First-principles data

We ran one-shot HSE06 on r2SCAN+rVV10 orbitals and geometries on a slab model of the tetragonal HfO₂ (101) surface (P42/nmc, free-standing, 6 cation layers) (Miller indices referred to a 3.6 × 3.6 × 5.2 Å cell, clean surfaces, 1 Be substituting for Hf and 1 O vacancy per 45 Å² cell, dopants in the central layers) (remark: not checked against measurements; the doped film is only metastable; the k-mesh can miss a band edge) and found that its ionisation energy (face with the higher vacuum level) is 7.90 eV, its ionisation energy (face with the lower vacuum level) is 7.52 eV, its electron affinity (face with the higher vacuum level) is 2.41 eV, its electron affinity (face with the lower vacuum level) is 2.03 eV and its calculated band gap (counting any surface states) is 5.49 eV.
We ran a collision-limit estimate on ωB97M-V//PBE0-D3(BJ) on the gas-phase reaction WF5(OH) → WF5 + OH (remark: not checked against measurements) and found that its log10 of an upper bound on the high-pressure rate constant in s⁻¹ (200 °C) is -24.3, its log10 of an upper bound on the high-pressure rate constant in s⁻¹ (300 °C) is -16.9 and its log10 of an upper bound on the high-pressure rate constant in s⁻¹ (400 °C) is -11.7.
When the CH₂CHC adsorbate on Mo(321) is calculated with r2SCAN+rVV10//rev-vdW-DF2 (remark: the same calculation in rev-vdW-DF2 missed its lab check), the formation energy (against CH4(g) and H2(g)) is 1.68 eV.
When an O atom (bonded to 3 Zn at 1.95 to 2.13 Å and 1 In at 2.18 Å; 5.5 Å into the amorphous InGaZn4O7 from the interface) in a stack of amorphous HfO₂ on an amorphous InGaZn₄O₇ substrate is calculated with PBEsol ΔSCF on HSE06 geometries (remark: atoms' shifts narrowly missed their lab check; one small model of the interface), the core-level O 1s binding-energy shift (relative to the mean line inside the amorphous InGaZn4O7) is 0.05 eV, the initial-state part of the O 1s shift (relative to the mean line inside the amorphous InGaZn4O7) is 0.09 eV and the final-state (screening) part of the O 1s shift (relative to the mean line inside the amorphous InGaZn4O7) is -0.04 eV.
When the point defect Va(O) in monoclinic zirconia (charge-state-specific ground-state geometry) is calculated with DD-r2SCAN (remark: not checked against measurements), the relaxation volume (charge 0) is -1.1 Å³, the slope of the formation energy with tensile biaxial strain in the (001) plane (charge 0) is -11 meV/% and the slope of the formation energy with tensile strain under uniaxial stress along [100] (charge 0) is 0 meV/%.
When HfO₂ in the tetragonal P42/nmc structure with V replacing 6.25% of the cations and N replacing 3.12% of the anions (zero external stress, random alloy modelled by one Hf₃₀V₂O₆₂N₂ SQS) is calculated with HSE06 hybrid DFT (remark: not checked against measurements; the tetragonal cell is distorted, and is tetragonal only on average), the mean optical permittivity is 4.60.
We ran harmonic transition-state theory on RPBE//rev-vdW-DF2 on the formation of SiH₃* and H* from SiH₄* on the Co/Si-terminated CoSi(100) slab with Cl preadsorbed at an areal density of 8.5 nm⁻² (slab cell with a surface area of 1.17 nm²) (remark: the surface itself rearranges; the reactant is unbound in this method, so this means little) and found that its log10 of the forward rate constant in s⁻¹ (200 °C) is -6.9, its log10 of the forward rate constant in s⁻¹ (300 °C) is -3.9 and its log10 of the forward rate constant in s⁻¹ (400 °C) is -1.8.
We ran r2SCAN meta-GGA on an O atom (bonded to 3 Ga; 2.99 Å from the defect) at an O vacancy (charge +2; the missing O was bonded to 3 Ga; nearest metals Ga at 2.1 Å, Ga at 2.1 Å, Ga at 2.3 Å, Ga at 2.7 Å and Ga at 3.1 Å) in amorphous-phase Ga₂O₃ (remark: not checked against measurements; a learned potential made the glass; without the cell's charged background, about 0.2 eV higher per unit of positive charge; with the core hole its sign may differ) and found that its initial-state O 1s binding-energy shift (relative to its element's mean in the defect-free film) is -0.23 eV and its initial-state O 1s binding-energy shift (relative to the same atom without the defect) is 0.12 eV.
We ran rev-vdW-DF2 on the surface reaction Ti(CH₃)Cl₃* + AlCl₂* → Ti(CH₃)Cl₂* + AlCl₃* on the Al-terminated γ-TiAl(110) surface (remark: this method puts whole depositions too far uphill) and found that its reaction energy (each species adsorbed separately) is 0.32 eV.
We ran r2SCAN+rVV10 on N₂ on a β-Si₃N₄(0001) substrate with NH₂ and NH areal densities of 6.0 and 6.0 nm⁻², respectively (not dissociated, surface concentration 0.67E14 cm-2) and found that its deformation energy of the surface is 0.00 eV, its deformation energy of the adsorbate is 0.00 eV, its interaction energy of the deformed adsorbate and surface is -0.13 eV, its nonlocal dispersion term of the adsorption energy is -0.08 eV, its zero-point energy change on adsorption is 0.02 eV and its highest harmonic wavenumber of the adsorbate is 2421 cm-1.
We ran RPBE on a single iron adatom on bare TiN(111) ending in Ti (unreacted on the surface) (remark: the same calculation in r2SCAN+rVV10 missed its lab check; the slab's magnetism may be an artefact) and found that its binding energy against the free atom (positive if bound) is 3.62 eV.
When cementite-type Pd₃P (r2SCAN cell and atomic positions, with b > a > c) is calculated with PBEsol + Boltzmann transport with a constant mean free path (remark: the same calculation in r2SCAN missed its lab check), the apparent carrier density from the size of the mean Hall coefficient at 295 K is 14.5 ×10²² cm⁻³ and the Hall mobility at 295 K per nm of mean free path is 0.253 cm²/(V s).
When the reaction [C4H10O3P]* + Ru(dmbd)(CO)3 → [C4H10O3P]Ru(dmbd)(CO)2* + CO (Ru(dmbd)(CO)3 = tricarbonyl(2,3-dimethylbutadiene)ruthenium) at a full inhibitor layer of butylphosphonic acid (bound by BuPO3H2 + OH* → PC4H10O3* + H2O; 3.4 per nm²), less one molecule per cell, on amorphous SiO2 with 4.1 OH per nm² (1.45 nm² cell) is calculated with r2SCAN+rVV10 (remark: an unconfirmed saddle; one patch of a glass that a learned potential made; the reference layer relaxed to a lower form; the slab has a lower form), the Bader charge of the reacting O atom at the transition state is -1.52 e, the Bader charge of the reacting Ru atom at the transition state is 0.88 e and the Bader charge of the reacting C atom at the transition state is 1.09 e.
When the elementary step *AlH(CH₃CH(CH₃)O) → *AlH + *CH₃CH(CH₃)O on the Al termination of Al₃Ti(110) is calculated with RPBE//rev-vdW-DF2 (remark: this method puts whole depositions too far uphill), the reaction energy (each species adsorbed separately) is 0.43 eV.
We ran r2SCAN+rVV10//rev-vdW-DF2 on SiCl₂F₂(ads) → SiClF₂(ads) + Cl(ads) on Si-terminated NbSi₂(101̄2) (remark: not checked against measurements) and found that its reaction energy (each species adsorbed separately) is -1.00 eV.
When the band of the umbrella of CH3 bonded to Al (2 modes per cell) at the reacting site after the step Si-H* + AlMe3 → Si-AlMe2* + CH4 on H-terminated Si(100)-(2×1) (one H per dimer atom) (1.2 nm² per periodic cell) is calculated with r2SCAN+rVV10 (remark: not checked against measurements; this method's intensities are noisy on Si and Ge, and weak ones by twofold or more; the product may have lower forms), the infrared intensity (per cell, field normal to the surface) is 12 km/mol.
We ran HSE06 on r2SCAN geometries on an O atom (bonded to 2 In and 1 Ga; 3.10 Å from the defect) at interstitial H (charge +1; as a hydroxyl; nearest metals In at 2.6 Å, Zn at 2.6 Å, In at 2.7 Å, In at 2.8 Å and Ga at 3.2 Å) in amorphous InGaZnO_x (In/Ga/Zn molar ratio 4/1/1) (remark: such values missed their lab check; a learned potential made the glass) and found that its quadrupole coupling C_Q of ¹⁷O is 5.05 MHz.
When H migration by the interstitial mechanism in Ni2Al3 [P-3m1] (no tunneling, in the fastest direction, nearly isotropic, under 1 bar of H2, as if the solution stayed dilute and no compound formed) is calculated with r2SCAN+rVV10 + harmonic transition-state theory on rescaled r2SCAN geometries and vibrations (remark: not checked against measurements), the log10 of the permeability in atoms/(m s) (100 °C) is 6.3, the log10 of the permeability in atoms/(m s) (400 °C) is 12.2 and the log10 of the permeability in atoms/(m s) (800 °C) is 15.0.
We ran ωB97M(2)//ωB97M-V on the gas-phase reaction Zr(MeCp)(OiPr)3 → Zr(MeCp)H(OiPr)2 + Me2CO (remark: not checked against measurements; the saddle lies below the separated products) and found that its activation enthalpy at 298 K (one step) is 189.5 kJ/mol.
We ran HSE06 hybrid DFT on the Mo-Al compound MoAl₁₂ [Im3̄, No. 204] (structure optimized with r2SCAN) and found that its ballistic conductance per area (across the (001) plane) is 0.315 ×10¹⁵ S/m², its ballistic conductance per area (across the (110) plane) is 0.330 ×10¹⁵ S/m² and its ballistic conductance per area (across the (111) plane) is 0.325 ×10¹⁵ S/m².
We ran PBEsol ΔSCF on r2SCAN+rVV10 geometries on a Cl atom (in Cl2Hf; bonded to Hf; one of 2 alike) of the adsorbed product of the step O-H* + O-HfCl3* → (O)2HfCl2* + HCl (earlier: HfCl4 binds at O-H and loses Cl as HCl) on amorphous InGaZnO₄ surface with OH at an areal density of 6.9 nm⁻² (adsorbate coverage of 0.86 per nm²) (remark: not checked against measurements; one small patch, and a learned potential made the glass; the surface is metastable, as it has a lower form; the product may have lower forms) and found that its core-level Cl 2p3/2 binding-energy shift (relative to Cl bonded to Hf in gaseous HfCl4) is -2.63 eV.
We ran HSE06 (relaxed in HSE06) on V_O in amorphous In-Ga-O (In:Ga = 3:1 at. ratio) (remark: a learned potential made the glass; not checked against measurements; the RPA puts such levels lower in energy; some of its traps are shallow in r2SCAN, and may ionise in a larger cell) and found that its standard deviation over samples of the transition level (+2/0, between each charge's most stable site) is 0.12 eV.
When the breaking of the silicon–silicon bond in SiH₂(OH)-Si(SiH₃)₂GeH₃ (a molecular model of SiGe) by the OH⁻ ion in water (3 extra explicit H2O, [etchant] = 1 M, associative pathway) is calculated with r2SCAN-D4/SMD//B3LYP-D4 (remark: this method missed its lab check), the Gibbs energy barrier at 25 °C (largest rise from the reactants or any minimum reached first) is 56.7 kJ/mol and the log10 of the Eyring rate per bond in s⁻¹ (25 °C, 1 mol/L of etchant) is 2.9.
When the reaction HfCl4 → HfCl3* + Cl* at a full inhibitor layer of HCOOH (bound by HCOOH → CHO2* + ½ H2; 7.4 per nm²) on bare W(110) (1.48 nm² cell) is calculated with optB88-vdW//r2SCAN+rVV10 (remark: not checked against measurements; the inhibitors move aside, over an unknown barrier), the transition-state energy (relative to the separated reactants) is -0.36 eV, the activation barrier (from the adsorbed state) is 1.22 eV, the shift of the transition-state energy by the inhibitor (inhibited less uninhibited surface, each at its best site) is 2.08 eV and the reaction energy (from the separated reactants to the adsorbed products) is -1.00 eV.